r²SCAN+rVV10 predicts that K3NaU2Te6 (space group C2/m) has a volume of 36.0 Å³/atom.
DFT-r2SCAN predicts that C2 Ni1 Yb1 (space group Amm2) has an energy of formation of -0.36 eV/atom.
r²SCAN+rVV10 predicts that As4 Cu1 H10 O16 (space group P-1) has a shear modulus of 21.8 GPa, a Young's modulus of 54.9 GPa, a Poisson ratio of 0.26, a density of 3.39 g/cm³, a hydrostatic bulk modulus of 34.9 GPa and a universal anisotropy index of 1.0.
DFT-r2SCAN gives Ca1 Mn1 Ni1 P2 (space group I-4m2) a nearest neighbours (Mn–P) of 2.33 Å, a nearest neighbours (Ni–P) of 2.33 Å and a nearest neighbours (Ca–P) of 3.03 Å.